Formula & Symmetry & System & Method & Remark & Mean electron mass [m_e] \\
\hline
NaLiSn$_{2}$Br$_{6}$ & R3, #146 & - & DFT-PBEsol & - & 0.81 \\
Ge4SSe2Te & R3m & - & DFT-HSE06 & - & 0.23 \\
CsNa$_{2}$Sb & Fm$\bar{3}$m, #225 & - & SCAN & - & 0.30 \\
AgZnPO$_{4}$ & I$\bar{4}$, #82 & - & DFT-r2SCAN & - & 0.44 \\
Rb$_{2}$K$_{2}$BeP$_{2}$ & R$\bar{3}$m, #166 & - & TM & - & 0.31 \\
Cd2ZnSeTe2 & P3m1 & - & revTPSS & - & 0.08 \\
Y$_{2}$NaAgS$_{4}$ & Pm, #6 & - & DFT-r2SCAN & - & 0.78 \\
Na$_{2}$ScInI$_{6}$ & R3, #146 & - & DFT-r2SCAN & - & 1.29 \\
Rb$_{3}$Li$_{2}$I$_{5}$ & Immm, #71 & - & DFT-PBEsol & - & 0.29 \\
ZnSiN$_{2}$ & R$\bar{3}$m, #166 & +2.4% uniaxial strain along [0001], other dimensions held & DFT-PBEsol & - & 0.43 \\
TiSiC$_{2}$ & P3m1, #156 & - & TASK & doubtful & 0.28 \\
RbNaZnSe$_{2}$ & I$\bar{4}$m2, #119 & - & DFT-r2SCAN & - & 0.22 \\
CsNaI$_{2}$ & P4/nmm, #129 & - & DFT-PBEsol & doubtful: two programs disagree under PBEsol & 0.32 \\
Zn$_{2}$ZrO$_{4}$ & Pbam, #55 & - & MS1 & - & 0.36 \\
K$_{2}$PoI$_{6}$ & I4/m, #87 & - & MVS & - & 0.61 \\
Cs$_{2}$TaOI$_{4}$Br & I4mm, #107 & - & OFR2 & - & 0.85 \\